Relaxed structures from a DFT study of an O vacancy near the interface of orthorhombic Hf0.5Zr0.5O2(100) on amorphous Al2O3

They can include metastable forms and reference structures, such as a clean host or a free molecule. Learned potentials proposed many of the starting structures, and made any amorphous part.

A reaction's end (Al54H2Hf25O180Zr25, charge +2), relaxed in r2SCAN:
286
Lattice="11.3069 0 0 0.0483 11.343 0 0 0 24.4208" pbc="T T T"
O 6.209 1.584 0.094
O 7.107 3.966 0.069
O 8.616 6.136 0.147
O 3.618 8.183 0.102
O 7.491 8.727 0.123
O 4.496 10.76 0.094
O 1.394 3.414 0.173
O 4.689 4.481 0.216
O 10.076 10.096 0.368
O 8.956 2.176 0.462
O 11.124 6.46 0.509
O 1.825 10.992 0.509
Zr 6.43 11.081 0.935
Zr 4.139 6.384 1.043
Zr 1.914 1.651 1.138
Zr 8.867 4.268 1.138
Zr 11.096 8.336 1.216
Hf 5.543 3.034 1.447
Hf 1.071 5.073 1.409
Hf 9.871 0.624 1.532
Hf 7.538 7.222 1.491
Hf 3.252 9.727 1.455
O 3.792 1.812 1.802
O 8.176 10.947 1.965
O 10.652 4.03 2.061
O 1.546 8.592 2.057
O 5.925 6.171 2.225
O 9.442 7.921 2.406
O 0.411 1.131 2.487
O 2.796 5.633 2.52
O 5.09 10.203 2.468
O 7.312 3.405 2.56
O 6.07 1.205 2.693
O 3.864 7.992 2.723
O 1.633 3.387 2.775
O 8.369 5.673 2.78
O 10.586 10.262 2.834
O 0.375 6.394 3.097
O 7.098 8.538 3.104
O 2.644 10.936 3.113
O 9.393 1.759 3.202
O 4.878 3.93 3.211
Zr 4.353 0.636 3.705
Zr 8.81 9.659 3.687
Zr 11.146 2.888 3.764
Zr 6.59 5.123 3.845
Zr 2.116 7.42 3.772
Hf 7.556 1.839 4.052
Hf 3.072 4.079 4.093
Hf 9.879 6.37 4.051
Hf 5.327 8.65 4.071
Hf 0.805 10.893 4.074
O 3.17 2.014 4.618
O 10.001 4.338 4.65
O 0.948 8.855 4.64
O 7.72 11.112 4.618
O 5.441 6.608 4.693
O 0.148 1.27 5.121
O 2.411 5.815 5.121
O 9.217 8.09 5.083
O 4.686 10.382 5.113
O 6.939 3.526 5.181
O 5.799 1.297 5.358
O 1.302 3.546 5.394
O 8.088 5.829 5.369
O 3.552 8.118 5.378
O 10.358 10.366 5.407
O 8.846 2.02 5.816
O 4.348 4.284 5.833
O 11.125 6.56 5.807
O 6.625 8.842 5.799
O 2.083 11.071 5.83
Zr 1.949 1.779 6.378
Zr 8.75 4.081 6.385
Zr 4.233 6.353 6.388
Zr 11.013 8.624 6.371
Zr 6.515 10.893 6.362
Hf 9.98 0.609 6.689
Hf 5.508 2.871 6.715
Hf 0.964 5.139 6.694
Hf 7.774 7.417 6.686
Hf 3.258 9.688 6.718
O 3.79 1.718 7.284
O 10.582 3.982 7.293
O 6.087 6.265 7.255
O 1.537 8.563 7.298
O 8.329 10.804 7.297
O 0.448 1.1 7.731
O 2.73 5.638 7.701
O 7.272 3.4 7.759
O 9.533 7.94 7.763
O 5.05 10.185 7.775
O 6.16 1.144 8.024
O 1.61 3.368 8.031
O 8.466 5.663 7.982
O 3.898 7.936 8.008
O 10.67 10.182 8.007
O 7.182 8.502 8.45
O 9.403 1.754 8.472
O 4.915 3.978 8.476
O 0.38 6.275 8.462
O 2.685 10.811 8.492
Zr 4.391 0.591 8.997
Zr 11.089 2.87 9.021
Zr 6.649 5.142 8.991
Zr 2.11 7.37 8.991
Zr 8.876 9.694 9.04
Hf 3.099 4.003 9.292
Hf 9.88 6.382 9.343
Hf 5.397 8.561 9.349
Hf 0.812 10.843 9.261
Hf 7.613 1.851 9.395
O 5.383 6.515 9.836
O 3.215 1.985 9.922
O 7.729 11.155 9.945
O 10.053 4.363 10.003
O 1 8.839 9.958
O 2.486 5.711 10.226
O 0.184 1.2 10.307
O 7.037 3.575 10.347
O 9.309 8.104 10.428
O 4.74 10.33 10.431
O 8.059 5.883 10.555
O 10.325 10.425 10.613
O 5.764 1.327 10.73
O 1.296 3.512 10.692
O 3.552 8.038 10.686
O 6.763 8.857 11.005
O 8.904 2.002 11.164
O 4.384 4.173 11.232
O 11.152 6.614 11.194
O 2.111 10.991 11.171
Zr 1.87 1.652 11.491
Zr 4.147 6.187 11.577
Zr 11.068 8.749 11.645
Zr 6.579 10.832 11.638
Zr 8.622 4.138 11.653
Hf 0.812 5.057 11.903
Hf 3.328 9.62 11.878
Hf 7.877 7.405 11.955
Hf 10.052 0.615 12.152
Hf 5.319 2.667 12.237
O 5.882 6.774 12.406
O 10.455 4.123 12.671
O 2.397 5.955 12.722
H 5.116 9.733 12.732
O 8.483 10.686 12.693
O 3.405 1.922 12.784
O 1.564 8.518 12.809
O 0.418 1.645 12.929
O 7.101 3.275 12.983
O 8.276 5.692 13.123
O 9.641 8.074 13.136
O 11.203 10.345 13.091
O 5.984 0.702 13.246
O 3.873 7.691 13.603
O 7.304 8.361 13.767
O 9.469 1.929 13.913
O 1.373 3.893 13.876
H 3.578 8.584 13.883
O 3.101 10.206 13.931
Al 10.986 2.966 13.953
Al 5.714 7.606 14.019
O 4.417 3.751 14.15
Al 2.034 7.069 14.102
Al 8.668 9.525 14.077
Al 2.872 2.887 14.182
Al 1.277 9.873 14.188
Al 7.972 2.683 14.378
O 0.307 6.361 14.505
Al 10.162 7.358 14.749
Al 7.728 5.649 14.796
Al 6.377 0.323 14.91
O 5.954 6.007 14.877
Al 4.461 5.088 15.252
O 2.754 5.763 15.343
O 1.679 8.403 15.318
Al 4.163 9.966 15.338
O 7.755 10.534 15.277
O 8.171 4.08 15.441
Al 0.978 4.916 15.443
O 10.064 9.066 15.369
O 6.997 1.808 15.491
O 5.304 8.582 15.49
O 2.262 2.147 15.553
O 10.839 3.822 15.614
O 0.858 10.962 15.612
O 8.889 6.627 15.729
O 4.986 0.024 15.911
Al 1.612 0.953 16.549
Al 11.023 10.001 16.561
Al 9.42 3.919 16.726
O 3.178 9.971 16.745
O 4.421 4.855 16.996
Al 2.176 8.61 17.035
Al 8.201 10.3 16.978
Al 6.118 8.163 17.075
Al 7.331 1.986 17.198
O 1.174 5.233 17.248
O 9.075 2.283 17.344
O 7.853 8.625 17.345
O 6.627 6.462 17.45
O 9.801 10.895 17.404
Al 2.923 5.647 17.548
Al 4.307 11.097 17.632
O 7.257 0.287 17.74
Al 8.554 6.881 17.704
O 0.411 1.351 17.786
O 3.142 7.372 17.767
O 0.681 9.188 17.808
O 2.793 0.778 17.876
O 6.444 3.23 17.873
Al 5.929 4.856 17.941
O 9.016 5.078 17.989
O 5.35 9.466 17.955
Al 10.058 1.127 18.339
O 10.323 7.173 18.257
Al 0.211 5.883 18.604
O 5.062 0.345 19.083
Al 1.616 1.14 19.202
O 3.116 5.375 19.348
Al 11.327 8.363 19.309
O 1.232 7.049 19.45
Al 6.899 0.144 19.468
O 1.681 2.894 19.749
O 5.849 4.941 19.697
O 7.988 6.817 19.714
Al 5.024 9.242 19.653
O 10.226 2.191 19.811
O 10.864 4.796 19.813
Al 3.072 7.266 19.798
O 3.234 9.233 19.846
O 8.865 0.241 19.878
O 5.011 7.501 19.87
Al 9.052 5.166 19.98
O 0.521 11.207 19.978
O 9.807 8.931 20.138
O 8.115 3.744 20.322
Al 3.068 3.903 20.276
O 6.859 1.649 20.376
O 4.46 2.853 20.368
Al 0.106 3.267 20.447
Al 6.313 6.463 20.353
O 6.462 10.047 20.361
O 2.735 0.577 20.527
Al 4.409 1.111 20.51
Al 6.284 3.389 20.513
Al 8.63 2.041 20.637
Al 10.26 10.608 20.664
Al 2.049 10.264 20.754
O 0.81 8.962 20.965
Al 8.903 7.721 21.159
O 9.306 6.018 21.584
O 3.03 7.196 21.795
O 4.996 0.307 21.988
O 2.53 4.319 21.956
O 0.241 2.789 22.141
O 6.413 6.261 22.086
O 7.734 8.718 22.052
Al 6.324 10.32 22.115
O 6.255 3.511 22.31
O 8.765 2.072 22.397
O 0.463 6.368 22.431
Al 0.273 8.126 22.408
O 2.774 10.116 22.42
O 10.282 10.601 22.407
O 5.288 8.909 22.53
Al 2.124 5.923 22.646
Al 3.587 8.573 22.803
Al 1.815 3.002 22.934
O 9.869 8.016 22.903
Al 3.636 0.144 23.135
Al 6.575 7.793 23.114
Al 10.057 6.016 23.299
O 2.75 1.619 23.4
Al 7.333 2.479 23.427
Al 10.204 2.482 23.416
Al 6.057 4.977 23.411
Al 8.844 9.604 23.408
O 7.449 10.9 23.372
O 10.036 4.237 23.775
O 0.819 8.954 23.824
Al 0.253 10.696 23.813
O 11.153 1.112 24.235
O 5.92 6.694 24.338
O 2.409 5.849 24.373

A reaction's end (Al54H2Hf25O180Zr25, charge +2), relaxed in r2SCAN:
286
Lattice="11.3069 0 0 0.0483 11.343 0 0 0 24.4208" pbc="T T T"
O 6.206 1.583 0.096
O 7.106 3.964 0.068
O 8.613 6.135 0.147
O 3.615 8.184 0.104
O 7.488 8.726 0.122
O 4.491 10.763 0.094
O 1.391 3.411 0.174
O 4.688 4.48 0.22
O 10.072 10.095 0.365
O 8.955 2.175 0.462
O 11.122 6.459 0.512
O 1.816 10.988 0.517
Zr 6.428 11.08 0.93
Zr 4.139 6.385 1.044
Zr 1.914 1.649 1.139
Zr 8.866 4.268 1.138
Zr 11.096 8.336 1.216
Hf 1.071 5.074 1.41
Hf 9.871 0.624 1.532
Hf 5.543 3.036 1.45
Hf 7.538 7.224 1.493
Hf 3.25 9.729 1.456
O 3.79 1.813 1.808
O 8.174 10.948 1.965
O 10.651 4.028 2.06
O 1.547 8.59 2.055
O 5.926 6.171 2.225
O 9.441 7.925 2.408
O 0.411 1.135 2.491
O 2.796 5.636 2.523
O 5.089 10.209 2.474
O 7.313 3.409 2.562
O 6.07 1.21 2.696
O 3.867 7.996 2.725
O 1.633 3.391 2.78
O 8.37 5.676 2.782
O 10.589 10.264 2.831
O 0.375 6.395 3.099
O 7.097 8.538 3.112
O 2.646 10.936 3.12
O 9.393 1.758 3.205
O 4.879 3.932 3.216
Zr 4.355 0.641 3.708
Zr 8.811 9.665 3.687
Zr 11.146 2.894 3.766
Zr 6.59 5.129 3.848
Zr 2.118 7.424 3.772
Hf 7.555 1.847 4.055
Hf 3.072 4.084 4.098
Hf 9.877 6.377 4.053
Hf 5.325 8.658 4.077
Hf 0.805 10.899 4.076
O 3.173 2.017 4.627
O 9.999 4.344 4.65
O 0.944 8.86 4.635
O 7.71 11.114 4.619
O 5.439 6.616 4.693
O 0.153 1.278 5.128
O 2.414 5.823 5.125
O 9.216 8.099 5.086
O 4.689 10.393 5.132
O 6.939 3.534 5.186
O 5.8 1.308 5.361
O 1.305 3.552 5.399
O 8.091 5.84 5.374
O 3.549 8.131 5.375
O 10.358 10.376 5.399
O 8.847 2.026 5.816
O 4.342 4.288 5.842
O 11.126 6.566 5.808
O 6.615 8.848 5.817
O 2.081 11.072 5.844
Zr 1.958 1.786 6.387
Zr 8.754 4.091 6.387
Zr 4.233 6.366 6.39
Zr 11.018 8.631 6.36
Zr 6.517 10.905 6.367
Hf 9.993 0.622 6.686
Hf 5.503 2.88 6.723
Hf 0.968 5.146 6.699
Hf 7.766 7.422 6.696
Hf 3.265 9.695 6.73
O 3.795 1.709 7.303
O 10.589 3.986 7.291
O 6.089 6.262 7.25
O 1.543 8.568 7.292
O 8.341 10.805 7.28
O 0.462 1.105 7.742
O 2.733 5.652 7.709
O 7.271 3.413 7.759
O 9.533 7.95 7.763
O 5.06 10.198 7.822
O 6.167 1.152 8.02
O 1.624 3.378 8.039
O 8.464 5.673 7.989
O 3.912 7.947 7.995
O 10.686 10.186 7.989
O 9.415 1.771 8.461
O 4.914 3.987 8.491
O 0.375 6.273 8.463
O 7.177 8.508 8.483
O 2.697 10.797 8.525
Zr 4.402 0.593 9.026
Zr 11.105 2.879 9.022
Zr 6.64 5.171 9.003
Zr 2.112 7.375 8.981
Zr 8.904 9.688 9.006
Hf 3.102 4.016 9.323
Hf 0.813 10.838 9.271
Hf 7.618 1.904 9.363
Hf 9.88 6.384 9.354
Hf 5.378 8.598 9.374
O 5.397 6.561 9.838
O 3.219 1.98 9.94
O 0.955 8.819 9.948
O 7.761 11.183 9.888
O 10.053 4.358 9.999
O 2.465 5.722 10.238
O 0.17 1.204 10.316
O 7.048 3.606 10.341
O 9.276 8.118 10.428
O 8.074 5.886 10.561
O 3.522 8.055 10.623
O 4.731 10.358 10.576
O 10.309 10.433 10.598
O 5.795 1.373 10.698
O 1.305 3.503 10.706
O 6.71 8.902 11.08
O 8.874 1.987 11.168
O 4.375 4.204 11.244
O 11.119 6.619 11.204
O 2.039 10.94 11.191
Zr 1.871 1.621 11.493
Zr 4.141 6.262 11.603
Zr 11.019 8.759 11.637
Zr 6.693 10.918 11.554
Zr 8.63 4.141 11.661
Hf 0.827 5.074 11.9
Hf 7.857 7.39 11.966
Hf 3.211 9.534 11.956
Hf 10.069 0.636 12.159
Hf 5.297 2.706 12.228
O 5.95 6.665 12.391
O 10.47 4.121 12.658
O 2.392 5.986 12.716
O 8.491 10.687 12.69
O 3.402 1.934 12.769
O 1.525 8.543 12.787
O 0.433 1.658 12.943
H 5.397 9.51 12.882
O 7.095 3.268 12.978
O 8.316 5.687 13.133
O 9.597 8.085 13.142
H 5.177 10.204 13.111
O 11.18 10.357 13.09
O 5.967 0.665 13.216
O 3.942 7.793 13.346
O 7.229 8.354 13.769
O 9.475 1.94 13.909
O 1.383 3.927 13.87
O 3.064 10.35 13.878
Al 10.998 2.989 13.961
Al 5.644 7.52 14.003
Al 2.187 7.168 14.058
Al 8.628 9.504 14.074
Al 2.858 2.884 14.172
O 4.417 3.72 14.159
Al 1.271 9.931 14.181
Al 7.96 2.663 14.373
O 0.348 6.436 14.51
Al 10.163 7.356 14.744
Al 7.735 5.63 14.794
Al 6.335 0.292 14.898
O 5.959 5.949 14.87
Al 4.465 5.059 15.259
O 2.808 5.819 15.309
O 1.8 8.465 15.283
Al 4.029 9.815 15.296
O 7.733 10.521 15.266
O 8.165 4.056 15.439
Al 0.996 4.987 15.409
O 10.057 9.061 15.365
O 6.964 1.782 15.472
O 2.225 2.144 15.53
O 5.205 8.458 15.498
O 10.848 3.87 15.602
O 0.832 10.969 15.616
O 8.892 6.613 15.725
O 4.987 11.237 15.835
Al 1.61 0.951 16.544
Al 11.002 9.999 16.559
Al 9.427 3.916 16.713
O 3.146 9.962 16.777
O 4.411 4.825 17.004
Al 2.166 8.59 17.048
Al 8.18 10.281 16.968
Al 6.092 8.129 17.056
Al 7.333 1.975 17.176
O 1.196 5.256 17.225
O 9.079 2.271 17.319
O 7.834 8.602 17.321
O 6.62 6.436 17.443
O 9.78 10.883 17.403
Al 2.937 5.643 17.566
Al 4.311 11.074 17.585
O 7.244 0.279 17.723
Al 8.543 6.866 17.695
O 0.409 1.336 17.784
O 3.144 7.365 17.784
O 0.655 9.156 17.788
O 2.806 0.793 17.856
O 6.444 3.209 17.867
Al 5.929 4.833 17.938
O 5.351 9.445 17.939
O 9.003 5.062 17.983
Al 10.052 1.118 18.332
O 10.312 7.151 18.261
Al 0.217 5.873 18.593
O 5.054 0.323 19.058
Al 1.623 1.13 19.188
Al 11.314 8.348 19.306
O 3.112 5.367 19.361
O 1.226 7.042 19.45
Al 6.89 0.135 19.454
Al 5.018 9.236 19.635
O 1.679 2.883 19.747
O 5.845 4.928 19.694
O 7.98 6.808 19.709
O 10.217 2.182 19.804
O 10.865 4.782 19.796
Al 3.068 7.263 19.806
O 8.857 0.233 19.872
O 5.008 7.494 19.872
O 3.229 9.221 19.85
Al 9.05 5.156 19.969
O 0.52 11.196 19.968
O 9.798 8.924 20.132
O 8.11 3.735 20.32
Al 3.065 3.89 20.28
Al 6.307 6.453 20.349
O 6.849 1.637 20.37
O 4.456 2.84 20.363
Al 0.101 3.254 20.439
O 6.457 10.039 20.352
O 2.735 0.564 20.515
Al 4.41 1.094 20.488
Al 6.278 3.378 20.513
Al 8.622 2.03 20.633
Al 10.257 10.6 20.657
Al 2.044 10.255 20.75
O 0.802 8.955 20.962
Al 8.895 7.712 21.152
O 9.308 6.01 21.575
O 3.026 7.191 21.799
O 4.992 0.299 21.976
O 2.527 4.31 21.959
O 7.73 8.714 22.049
O 0.235 2.784 22.137
O 6.41 6.255 22.084
Al 6.322 10.312 22.106
O 6.249 3.506 22.31
O 8.758 2.066 22.394
O 0.461 6.362 22.433
Al 0.269 8.12 22.407
O 2.768 10.113 22.42
O 10.277 10.597 22.402
O 5.285 8.906 22.533
Al 2.121 5.916 22.648
Al 3.583 8.572 22.803
Al 1.807 2.995 22.934
O 9.864 8.009 22.899
Al 3.636 0.142 23.127
Al 6.571 7.789 23.111
Al 10.054 6.013 23.294
O 2.744 1.613 23.4
Al 7.327 2.478 23.425
Al 10.198 2.479 23.413
Al 6.053 4.974 23.41
Al 8.841 9.6 23.404
O 7.442 10.896 23.369
O 10.031 4.234 23.773
O 0.814 8.951 23.822
Al 0.248 10.694 23.81
O 11.15 1.11 24.234
O 5.918 6.691 24.337
O 2.408 5.848 24.375

A reaction's end (Al54H2Hf25O180Zr25, charge +2), relaxed in HSE06:
286
Lattice="11.3069 0 0 0.0483 11.343 0 0 0 24.4208" pbc="T T T"
O 6.208 1.586 0.11
O 7.104 3.963 0.092
O 3.619 8.172 0.113
O 7.521 8.677 0.095
O 4.485 10.763 0.091
O 1.391 3.388 0.192
O 4.694 4.488 0.227
O 8.622 6.108 0.167
O 10.068 10.075 0.383
O 8.936 2.181 0.456
O 11.128 6.46 0.515
O 1.801 10.989 0.519
Zr 6.405 11.102 0.942
Zr 4.142 6.378 1.046
Zr 1.907 1.628 1.145
Zr 8.862 4.261 1.149
Zr 11.092 8.317 1.223
Hf 1.07 5.066 1.418
Hf 9.857 0.62 1.543
Hf 5.535 3.04 1.461
Hf 7.542 7.218 1.493
Hf 3.237 9.729 1.454
O 3.773 1.824 1.817
O 8.15 10.957 1.961
O 10.639 4.049 2.077
O 1.525 8.615 2.071
O 5.915 6.199 2.235
O 9.438 7.932 2.416
O 0.4 1.15 2.492
O 2.786 5.652 2.523
O 5.071 10.225 2.467
O 7.297 3.422 2.574
O 6.049 1.221 2.707
O 3.843 8.011 2.731
O 1.613 3.409 2.795
O 8.354 5.679 2.792
O 10.545 10.3 2.861
O 0.368 6.423 3.094
O 7.088 8.559 3.093
O 2.634 10.963 3.108
O 9.382 1.786 3.196
O 4.872 3.961 3.212
Zr 4.333 0.649 3.708
Zr 8.781 9.667 3.687
Zr 11.131 2.902 3.769
Zr 6.576 5.139 3.847
Zr 2.099 7.437 3.772
Hf 7.547 1.858 4.063
Hf 3.061 4.097 4.102
Hf 9.87 6.385 4.061
Hf 5.315 8.663 4.07
Hf 0.791 10.908 4.085
O 3.18 2.038 4.634
O 7.726 11.13 4.628
O 10.006 4.357 4.668
O 5.446 6.631 4.704
O 0.948 8.875 4.651
O 0.143 1.295 5.124
O 2.405 5.84 5.119
O 9.209 8.117 5.084
O 4.685 10.403 5.112
O 6.93 3.552 5.185
O 5.801 1.313 5.367
O 1.302 3.562 5.406
O 8.087 5.847 5.379
O 3.547 8.137 5.375
O 10.375 10.384 5.434
O 8.844 2.055 5.814
O 4.34 4.321 5.836
O 11.121 6.596 5.806
O 6.62 8.876 5.796
O 2.085 11.108 5.829
Zr 1.94 1.8 6.384
Zr 8.736 4.101 6.388
Zr 4.22 6.379 6.383
Zr 11.002 8.644 6.375
Zr 6.506 10.913 6.36
Hf 9.974 0.635 6.7
Hf 5.484 2.893 6.719
Hf 0.952 5.162 6.7
Hf 7.752 7.44 6.694
Hf 3.249 9.712 6.718
O 3.771 1.747 7.3
O 10.563 4.024 7.308
O 6.066 6.302 7.259
O 1.519 8.617 7.307
O 8.311 10.843 7.302
O 0.443 1.131 7.733
O 2.715 5.685 7.696
O 7.248 3.438 7.753
O 9.511 7.977 7.761
O 5.039 10.224 7.783
O 6.138 1.173 8.022
O 1.595 3.408 8.038
O 8.433 5.697 7.995
O 3.888 7.973 7.992
O 10.639 10.218 8.026
O 9.396 1.809 8.465
O 4.899 4.015 8.483
O 0.366 6.317 8.457
O 7.165 8.55 8.464
O 2.685 10.829 8.504
Zr 4.384 0.603 9.005
Zr 11.085 2.905 9.014
Zr 6.609 5.193 8.995
Zr 2.111 7.392 8.973
Zr 8.851 9.724 9.034
Hf 3.088 4.021 9.322
Hf 9.861 6.419 9.337
Hf 0.812 10.829 9.272
Hf 7.585 1.912 9.368
Hf 5.362 8.606 9.368
O 5.364 6.57 9.834
O 3.208 1.989 9.925
O 0.935 8.813 9.937
O 7.754 11.208 9.943
O 10.072 4.415 10.012
O 2.453 5.742 10.217
O 0.165 1.216 10.291
O 7.041 3.642 10.329
O 9.276 8.149 10.432
O 4.732 10.373 10.485
O 8.052 5.941 10.565
O 3.507 8.091 10.648
O 10.363 10.433 10.646
O 5.768 1.384 10.708
O 1.297 3.503 10.691
O 6.729 8.906 11.046
O 8.894 2.097 11.124
O 11.092 6.654 11.214
O 2.058 10.94 11.215
O 4.347 4.225 11.25
Zr 1.881 1.605 11.472
Zr 8.605 4.208 11.646
Zr 4.083 6.281 11.588
Zr 11.055 8.731 11.613
Zr 6.576 10.903 11.614
Hf 0.782 5.063 11.875
Hf 10.043 0.737 12.03
Hf 7.831 7.443 11.971
Hf 3.356 9.584 12.039
Hf 5.294 2.725 12.242
O 5.888 6.71 12.376
O 8.502 10.796 12.631
O 10.429 4.146 12.659
O 2.318 6.011 12.686
O 3.389 1.934 12.753
O 1.453 8.616 12.838
O 0.417 1.667 12.886
H 5.14 9.869 12.874
O 7.101 3.329 12.966
O 8.293 5.749 13.131
O 6.047 0.766 13.209
O 9.56 8.184 13.185
O 10.981 10.386 13.284
O 3.832 7.771 13.376
O 1.36 3.919 13.835
O 7.091 8.269 13.818
O 9.479 1.949 13.866
Al 10.988 2.993 13.933
O 2.982 10.385 13.929
Al 5.498 7.48 13.991
Al 9.343 9.902 13.975
Al 2.12 7.165 14.063
Al 2.831 2.876 14.153
O 4.398 3.693 14.157
Al 1.252 9.903 14.245
Al 7.969 2.674 14.336
O 0.306 6.427 14.516
H 7.309 8.935 14.489
Al 6.457 0.229 14.827
Al 7.693 5.639 14.787
Al 10.131 7.365 14.761
O 5.902 5.918 14.852
O 7.922 10.416 15.147
Al 4.09 9.838 15.217
Al 4.424 5.022 15.267
O 2.773 5.779 15.285
O 1.773 8.431 15.328
O 7.09 1.697 15.448
O 8.166 4.061 15.415
Al 0.987 4.977 15.401
O 10.23 9.046 15.433
O 2.207 2.176 15.535
O 5.191 8.422 15.511
O 10.846 3.855 15.586
O 8.855 6.625 15.721
O 0.863 10.971 15.671
O 5.124 11.176 15.802
Al 1.64 0.964 16.554
Al 9.425 3.901 16.694
O 3.218 9.948 16.719
Al 11.118 9.979 16.666
Al 8.257 10.227 16.92
O 4.393 4.803 17.011
Al 6.077 8.094 17.067
Al 2.248 8.579 17.052
Al 7.375 1.93 17.154
O 1.196 5.232 17.229
O 9.114 2.255 17.326
O 7.827 8.579 17.296
O 6.623 6.407 17.441
O 9.831 10.845 17.424
Al 2.928 5.609 17.603
Al 4.369 11.042 17.554
O 7.307 0.218 17.683
Al 8.553 6.845 17.691
O 2.844 0.759 17.841
O 0.442 1.304 17.814
O 6.474 3.194 17.764
O 3.17 7.327 17.807
Al 5.931 4.797 17.921
O 0.767 9.144 17.871
O 9.044 5.054 17.969
O 5.359 9.41 17.965
Al 10.077 1.1 18.345
O 10.333 7.155 18.255
Al 0.208 5.85 18.585
O 5.111 0.351 19
Al 1.663 1.089 19.196
Al 0.051 8.31 19.338
Al 6.92 0.106 19.422
O 3.13 5.328 19.386
O 1.238 6.983 19.469
O 5.88 4.879 19.679
O 8.002 6.778 19.704
Al 5.036 9.18 19.657
O 10.234 2.151 19.818
O 1.705 2.838 19.776
O 10.876 4.748 19.792
Al 3.08 7.222 19.828
O 8.881 0.206 19.872
O 5.03 7.443 19.883
O 3.255 9.17 19.875
Al 9.07 5.133 19.972
O 0.554 11.173 20.006
O 9.835 8.895 20.147
O 6.875 1.616 20.343
O 8.131 3.712 20.323
Al 3.083 3.854 20.308
Al 6.334 6.404 20.346
O 4.481 2.814 20.389
Al 0.12 3.225 20.444
O 6.446 10.04 20.352
O 2.791 0.51 20.489
Al 4.459 1.064 20.46
Al 6.303 3.353 20.545
Al 8.638 2.005 20.638
Al 10.28 10.574 20.668
Al 2.071 10.219 20.757
O 0.83 8.919 20.98
Al 8.913 7.692 21.158
O 9.327 5.993 21.575
O 3.043 7.163 21.817
O 5.008 0.287 21.972
O 2.529 4.289 21.976
O 7.74 8.703 22.032
O 0.236 2.777 22.149
O 6.434 6.23 22.084
Al 6.328 10.298 22.111
O 6.28 3.492 22.332
O 8.765 2.049 22.399
Al 0.27 8.107 22.426
O 2.783 10.092 22.427
O 10.28 10.566 22.413
O 0.47 6.352 22.45
O 5.299 8.884 22.529
Al 2.127 5.899 22.662
Al 3.6 8.553 22.809
O 9.864 7.986 22.904
Al 1.803 2.98 22.95
Al 3.643 0.135 23.112
Al 6.59 7.768 23.103
Al 10.06 6 23.304
O 2.734 1.593 23.404
Al 10.198 2.474 23.419
Al 6.066 4.967 23.424
Al 8.838 9.577 23.412
O 7.428 10.867 23.394
Al 7.359 2.474 23.461
O 10.032 4.224 23.791
O 0.804 8.943 23.841
Al 0.232 10.68 23.827
O 11.126 1.097 24.245
O 5.919 6.68 24.331
O 2.415 5.829 24.386
